Crystal	Space group	Case	Method	Remark	Result
pyrochlore Lu2V2O7	Fd-3m	at 6 GPa	GGA-PBEsol	without LO-TO splitting	highest-frequency Γ mode without LO–TO splitting 682 cm⁻¹
Sc2YAl2N5	R3m	-	PET-OMAD-S (machine-learned potential)	-	compression modulus 202 GPa
CaRhSi	P4/nmm	-	r²SCAN	-	ρab (phonon-limited, 300 K) 18.00 μΩ cm; e-ph resistivity at 300 K (I ∥ c) 21.42 μΩ cm; λep 0.247; electronic mean free path ℓ at 300 K 9.544 nm
ordered Sn₀.₅Si₀.₁₂₅Ge₀.₃₇₅	Cm	uniaxial [001] strain of -0.5%	GGA-PBEsol	-	E(ε) − E(0) 0.129 meV/atom; uniaxial stress (+ tensile, − compressive) -0.358 GPa